First-principles data

| Formula | System | Functional | Remark | Result |
|---|---|---|---|---|
| bare Pt(111) | one impact of a neutral 6.8 eV Xe atom, incident at 30° from the normal, on a line that passes 0.92 Å from Pt at the top and 1.86 Å from Pt at the top, slab at 0 K, depths below the host's highest atom, negative above it | r2SCAN molecular dynamics | one trajectory, not a mean | kinetic energy of the projectile (at 1.3 fs) 6.80 eV; kinetic energy of the projectile (at 24.1 fs) 6.85 eV; kinetic energy of the projectile (at 44.5 fs) 6.85 eV; kinetic energy of the projectile (at 65.2 fs) 6.53 eV; kinetic energy of the projectile (at 86.9 fs) 5.15 eV; kinetic energy of the projectile (at 113.9 fs) 1.72 eV |
| bare Cu(111) | one impact of a neutral 25 eV Cl atom, incident along the normal, on a line that passes 0.71 Å from Cu at the top and 1.90 Å from Cu at the top, slab at 0 K, depths below the host's highest atom, negative above it | r2SCAN molecular dynamics | one trajectory, not a mean | kinetic energy of the projectile (at 37 fs) 4.62 eV; kinetic energy of the projectile (at 48.5 fs) 6.14 eV; kinetic energy of the projectile (at 70.6 fs) 5.52 eV; kinetic energy of the projectile (at 94.6 fs) 4.60 eV; kinetic energy of the projectile (at 107.4 fs) 4.20 eV; kinetic energy of the projectile (at 134.7 fs) 3.67 eV |
| rearranged NH2/NH-functionalized a-Si3N4 surface | one impact of a neutral 5 eV H atom, incidence: normal, impact parameters: 1.12 Å (N, 4.2 Å deep) and 0.41 Å (Si, 5.2 Å deep), slab temperature: 0 K, depth origin: topmost host atom, positive downward | r2SCAN molecular dynamics | the total energy wasn't well conserved; one trajectory, not a mean; a learned potential made the glass | kinetic energy of the projectile (at 55.4 fs) 4.03 eV |
| clean W(100) | one impact of a neutral 15 eV He atom, target at 0 K, bombarded at normal incidence, line of incidence 1.86 and 1.99 Å from two W atoms in the top surface plane, depth zero at the highest host atom, negative on the vacuum side | r2SCAN molecular dynamics | one trajectory, not a mean | kinetic energy of the projectile (at 0.5 fs) 14.93 eV; kinetic energy of the projectile (at 2.9 fs) 14.77 eV; kinetic energy of the projectile (at 5.4 fs) 14.39 eV; kinetic energy of the projectile (at 7.8 fs) 13.60 eV; kinetic energy of the projectile (at 10.4 fs) 12.01 eV; kinetic energy of the projectile (at 13.3 fs) 9.47 eV |
| (0001)-oriented graphite | one impact of a neutral 42 eV Ar atom, normal incidence, aimed 0.1 Å from the center of the widest gap in the top layer, impact parameters 1.32 and 1.36 Å to two top-layer C atoms, slab temperature 0 K, depth measured from the topmost host atom (negative above it) | r2SCAN molecular dynamics | the total energy wasn't well conserved; one trajectory, not a mean | kinetic energy of the projectile (at 0.9 fs) 42.01 eV; kinetic energy of the projectile (at 5.5 fs) 41.53 eV; kinetic energy of the projectile (at 10.1 fs) 38.08 eV; kinetic energy of the projectile (at 15.2 fs) 24.93 eV; kinetic energy of the projectile (at 17.7 fs) 16.68 eV; kinetic energy of the projectile (at 24.9 fs) 2.71 eV |
| amorphous SiO2 with a free OH surface concentration of 1.4 × 10¹⁴ cm⁻² | one impact of a neutral 5 eV H atom, incident along the normal, aimed at a point 0.1 Å from the highest Si atom, on a line that passes 1.28 Å from O at the top and 1.96 Å from H 0.1 Å above the top, slab at 0 K, depths below the host's highest atom, negative above it | r2SCAN molecular dynamics | one trajectory, not a mean; a learned potential made the glass | kinetic energy of the projectile (at 13 fs) 4.04 eV; kinetic energy of the projectile (at 15.2 fs) 4.38 eV; kinetic energy of the projectile (at 17.3 fs) 4.43 eV |
| Si(100)-2×1 fully covered by Cl-Si-Si-Cl dimers | one impact of a neutral 5 eV Cl atom, incident along the normal, aimed at a point 0.1 Å from the highest Si atom, on a line that passes 0.75 Å from Cl 1.9 Å above the top and 0.10 Å from Si at the top, slab at 0 K, depths below the host's highest atom, negative above it | r2SCAN molecular dynamics | one trajectory, not a mean | kinetic energy of the projectile (at 1.3 fs) 5.22 eV; kinetic energy of the projectile (at 13.1 fs) 5.25 eV; kinetic energy of the projectile (at 24.9 fs) 5.12 eV; kinetic energy of the projectile (at 37.4 fs) 3.49 eV; kinetic energy of the projectile (at 44.2 fs) 1.86 eV; kinetic energy of the projectile (at 60 fs) 1.02 eV |
| surface-fluorinated monoclinic HfO2(-111) (F areal density 18.3 nm⁻²) | one impact of a neutral 15 eV Ar atom, incident along the normal, aimed at a point 0.1 Å from the highest atom, which is F, on a line that passes 0.08 Å from F 1.8 Å above the top and 0.69 Å from Hf at the top, slab at 0 K, at the moment of the greatest force on the projectile | r2SCAN molecular dynamics | the total energy wasn't well conserved; one trajectory, not a mean | kinetic energy of the projectile 3.86 eV |
| clean Si0.5Ge0.5(100)-p(2×2) surface with buckled dimers | one impact of a neutral 25 eV Ar atom, incident along the normal, aimed at a point 0.1 Å from the middle of the widest gap between the top atoms, on a line that passes 0.51 Å from Ge 2.9 Å below the top and 1.52 Å from Ge 4.3 Å below the top, slab at 0 K, depths below the host's highest atom, negative above it | r2SCAN molecular dynamics | one trajectory, not a mean | kinetic energy of the projectile (at 39.6 fs) 5.19 eV; kinetic energy of the projectile (at 43.7 fs) 4.29 eV; kinetic energy of the projectile (at 66.9 fs) 6.45 eV; kinetic energy of the projectile (at 107.3 fs) 5.72 eV; kinetic energy of the projectile (at 142.5 fs) 6.67 eV; kinetic energy of the projectile (at 165.4 fs) 6.72 eV |